DFT results

r²SCAN+rVV10 predicts that the reaction AlMe3 → AlMe2* + Me* (dissociative adsorption) on unpassivated a-InGaZnO4 surface (slab area 1.16 nm² per cell) (remark: one patch of a glass that a learned potential made) has a slab HOMO energy vs. vacuum before reaction of -7.24 eV, an E_LUMO − E_vac of the slab before reaction of -5.32 eV and a change in the cell's outward dipole (with the products adsorbed, from the surface before the step) of 0.13 e Å. r²SCAN+rVV10 gives the reaction O-H* + HfCpCl3 → O-HfCl3* + CpH (HfCpCl3 = trichloro(cyclopentadienyl)hafnium) at a full inhibitor layer of bis(dimethylamino)dimethylsilane (bound by SiMe2(NMe2)2 + H* → SiC4H12N* + C2H7N; 2.1 per nm²), less one molecule per cell, on amorphous SiO2 with 4.1 OH per nm² (1.45 nm² cell) (remark: one patch of a glass that a learned potential made; the reference layer relaxed to a lower form; the slab has a lower form) a Bader charge on the reacting O atom in the transition state of -1.49 e, a Bader charge on the reacting H atom in the transition state of 0.43 e, a Bader charge on the reacting Hf atom in the transition state of 2.46 e and a Bader charge on the reacting C atom in the transition state of -0.19 e.